Formula & Symmetry & System & Theory & Remark & Result \\
\hline
OH-terminated α-cristobalite SiO$_{2}$(101), 4.9 single SiOH/nm² & - & reaction O-H* + Sn(NMe2)4 → O-Sn(NMe2)3* + HNMe2 (first ligand exchange), periodic surface cell, 1.63 nm² & r2SCAN+rVV10 & not checked against measurements & adsorption energy before reaction (negative if bound) -1.42 eV; reaction energy (from the separated reactants to the separated products) -1.48 eV; reaction energy (from the separated reactants to the adsorbed products, before desorption) -2.15 eV; desorption energy of the gaseous product 0.67 eV \\
Mo & Im-3m & free-standing 0.94 nm diameter [111] nanowire, 12 atoms per repeat & r²SCAN & magnetic here, unlike the bulk, perhaps spuriously & mean change in bond length on relaxing from the ideal cut -2.7 %; largest distance between nuclei across the wire 7.4 Å \\
GaAs (gallium arsenide) & F-43m & uniaxial deformation normal to the (111) planes, Poisson effect suppressed & r²SCAN & past the first instability in r2SCAN & volume change (at 15% tensile strain) 15.0 %; volume change (at 16.5% tensile strain) 16.5 %; volume change (at 18% tensile strain) 18.0 % \\
pristine ruthenium (0001) substrate & - & C atom (in CH3; bonded to 3 H, and to 3 Ru of the surface) of the adsorbed product of the step InMe3 → InMe2* + Me*, surface coverage 0.99 nm⁻² & PBEsol ΔSCF on r2SCAN+rVV10 geometries & not checked against measurements; the product may have lower forms & core-level C 1s binding-energy shift (relative to C bonded to 3 H and In in gaseous InMe3, after adding the adsorbate-free surface's work function) -0.07 eV \\
reaction iPr-dad* → CH3CH(CH3)NCHCHNC(CH3)CH3* + H* on Al/Ni-terminated NiAl(110) & - & iPr-dad: 1,4-diisopropyl-1,4-diazabutadiene & harmonic transition-state theory on rev-vdW-DF2 & this method missed its lab check on barriers & log10 of the forward rate constant in s⁻¹ (200 °C) 6.7; log10 of the forward rate constant in s⁻¹ (300 °C) 7.8; log10 of the forward rate constant in s⁻¹ (400 °C) 8.5; log10 of the backward rate constant in s⁻¹ (300 °C, per site at unit coverages) 7.8; log10 of the reaction probability per collision from the gas (300 °C) 0.0 \\
amorphous Al$_{2}$O$_{3}$ with 7.2 F/nm² & - & ligand transfer F* + AlH(CH3)2 → H* + AlF(CH3)2, which hands H to a top Al atom (originally bonded to 2 O and 2 F), 1.11 nm^2 surface supercell & RPBE//r2SCAN+rVV10 & not checked against measurements; one patch of a glass that a learned potential made; the surface is metastable, as it has a lower form & adsorption energy before reaction (negative if bound) -0.68 eV; reaction energy (from the separated reactants to the separated products) -0.20 eV \\
MoP (molybdenum phosphide) & P-6m2 & freestanding (0001) thin film (t = 1.75 nm), 11 atomic planes, Mo termination on each side, ordered F adsorption on the top surface at 5.5 atoms nm⁻², [1-100] transport at 300 K & RPBE on rescaled r2SCAN geometries & not checked against measurements & ballistic conductance per width 13.6 G₀/nm; ballistic conductance per cross-sectional area 0.600 ×10¹⁵ S/m²; ratio to the bulk's ballistic conductance per area 1.01; ratio to the bulk's conductivity (at the same constant relaxation time) 0.610; ratio to the clean film's ballistic conductance (along the same crystal direction) 0.992 \\
tetragonal (P42/nmc) HfO2 with Ti on 6.25% of the cation sites & - & stress-free, one quasi-random Hf30Ti2O64 cell & DFT-LDA & not checked against measurements & shortest edge of the pseudocubic cell 5.003 Å; middle edge of the pseudocubic cell 5.003 Å; longest edge of the pseudocubic cell 5.115 Å \\
intermediate in the aqueous cleavage of the P-O bond of PO(OH)2-OSi(OH)3 (a cluster model of phosphosilicate glass) by water (helped by H3PO4) & - & 3 further explicit waters, etchant at 1 mol/L, associative path; at this point: adduct & B3LYP-D4/C-PCM & - & P-O distance (bond to the leaving group) 1.751 Å \\
the gas-phase dissociative electron attachment e⁻ + YH(OMe)2 → Y(OMe)2⁻ + H & - & - & r2SCAN-D4//ωB97X-D3(BJ) & not checked against measurements & thermochemical threshold energy at 0 K 2.18 eV \\
a-InGaZnO (In:Ga:Zn = 3:1:1) & - & O atom (neighbours In at 2.14 Å (which has 6 O), In at 2.19 Å (6 O), In at 2.21 Å (6 O), In at 2.35 Å (5 O); 3.03 Å from the defect) at interstitial H (charge -1; as H on metal; nearest metals In at 1.7 Å, In at 2.1 Å, In at 3.1 Å, In at 3.5 Å and Ga at 4.0 Å) & r²SCAN & such values missed their lab check; a learned potential made the glass; usually not the lowest form at this charge; includes a lasting rearrangement of the glass & quadrupole coupling C_Q of ¹⁷O 2.33 MHz; field-gradient asymmetry η 0.61 \\
wurtzite Al$_{0.67}$Sc$_{0.33}$N alloyed with B at 4.17% of the cation sites & - & no applied stress, one quasirandom Al$_{30}$Sc$_{16}$B$_{2}$N$_{48}$ supercell, lowest-energy route found for polarity inversion of 48 f.u., path unconstrained & r2SCAN+rVV10 & not checked against measurements & switching barrier 50.4 meV per formula unit \\
an isolated pair of neutral N and Sc atoms & - & lowest electronic state found, classical scattering by the repulsive part of the potential, by centre-of-mass energy & scalar-relativistic CCSD(T) & not checked against measurements; less sure, as one determinant describes the pair poorly & momentum-transfer cross section (at 100 eV) 1.98 Å² \\
amorphous InGaZnO4 & - & Ga atom (neighbours O at 1.79, 1.85, 1.88 and 1.92 Å; nearest metal Ga at 3.09 Å; 2.33 Å from the defect) at interstitial H (charge +1; as a hydroxyl; nearest metals Zn at 2.2 Å, Ga at 2.3 Å, In at 2.4 Å, In at 2.6 Å and Zn at 2.7 Å) & LAK on r2SCAN geometries & such values missed their lab check; a learned potential made the glass; the sign means little, as η is near 1 & quadrupole coupling C_Q of ⁷¹Ga 20.4 MHz; field-gradient asymmetry η 0.94 \\
molybdenite (molybdenum disulfide) & P6$_{3}$/mmc & substitutional bismuth impurity at the molybdenum site ($\mathrm{Bi_{Mo}}$) & HSE & - & distance from the Bi atom to its nearest neighbour, S (charge 0) 2.58 Å; displacement of the Bi atom from the lattice site (charge 0) 0.08 Å; distance from the Bi atom to its nearest neighbour, S (charge -1) 2.59 Å; displacement of the Bi atom from the lattice site (charge -1) 0.10 Å; distance from the Bi atom to its nearest neighbour, S (charge -2) 2.62 Å; displacement of the Bi atom from the lattice site (charge -2) 0.03 Å \\
beta-Si3N4 & P63/m & Cd on Si's site, in its lowest form at each charge & r²SCAN & not checked against measurements & lowest principal value of the elastic dipole (positive if it expands the crystal) (charge -2, Fermi level at the valence band top) 19.7 eV; middle principal value of the elastic dipole (positive if it expands the crystal) (charge -2, Fermi level at the valence band top) 28.6 eV; highest principal value of the elastic dipole (positive if it expands the crystal) (charge -2, Fermi level at the valence band top) 29.2 eV \\
Ir(111) + 7.9 S/nm² (adsorbed on the bare surface) & - & reaction S(g) → S(surface), 0.76 nm^2 surface supercell & RPBE//r2SCAN+rVV10 & r2SCAN+rVV10 missed its lab check & mean reaction energy (from zero up to this coverage) -4.16 eV \\
Ga at an W site in a-W$_{2}$N & - & site average & PBEsol on r2SCAN geometries & not checked against measurements; a learned potential made the glass; some hops end in hardly any well; only 1 site gave a value; sites were chosen for an easy hop of the host's atom & barrier to hop into a neighbouring W vacancy 2.03 eV; activation energy of the vacancy hop relative to W's own (barrier difference less binding) -1.05 eV \\
two-atom system of uncharged Al and Sb in free space & - & Sb → Al (at rest), vs. E$_{lab}$, classical scattering on the repulsive part of V(r), lowest state found & scalar-relativistic r2SCAN & not checked against measurements; the basis may hold a barely bound electron too tightly & nuclear stopping cross section (at 16538 eV) 2780 eV Å² \\
C dangling bond (backed by three Si, a C adatom over a second-layer C) near the interface of nitrided SiO2 on the polar faces of 4H-SiC & - & 0.4 Å into the amorphous SiO2 from interface 1, the Si face, (0001), of 4H-SiC against nitrided SiO2 & TASK & one site in one model; the same calculation in HSE06 missed its lab check & transition level above valence band of 4H-SiC (+1/0) 2.09 eV; transition level above valence band of 4H-SiC (0/-1) 2.79 eV \\
the gas-phase dissociative ionization e⁻ + ReO2(OH) → ReO(OH)⁺ + O + 2 e⁻ & - & - & B2GP-PLYP-D3(BJ)//ωB97X-D3(BJ) & not checked against measurements & thermochemical threshold energy at 0 K 15.58 eV \\
gaseous AgI & - & name: silver monoiodide & binary-encounter-Bethe (BEB) theory on Hartree-Fock orbitals with an ωB97M-V threshold & not checked against measurements; its ionization threshold is unsure; Hartree-Fock's electronic state may differ from DFT's & peak total electron-impact ionization cross section 11.2 Å²; electron energy at the peak of the ionization cross section 56 eV \\
reaction Al(N(CH3)2)3* → Al(N(CH3)2)2* + N(CH3)2* on Al-terminated Al3Ti(110) & - & - & rev-vdW-DF2 & this method missed its lab check; the saddle has no imaginary mode on a rigid slab; the barrier may be too low, as DFT didn't follow the whole path & activation barrier from the adsorbed reactant 0.67 eV; energy of the transition state relative to the gas-phase reactant -2.00 eV \\
H_i point defect near the interface of a-HfO$_{2}$ on a-InGaZnO$_{4}$ & - & within amorphous HfO$_{2}$, 1.7 Å off interface 1, attached to 1 O in charge state q = +1, to 1 O in charge state q = -1 & HISS & one site in one model; one charge is only metastable; the H stays a proton, with its electrons on the stack's own atoms; the same calculation in HSE06 missed its lab check & transition level above valence band of amorphous InGaZnO4 (+1/-1) 4.04 eV \\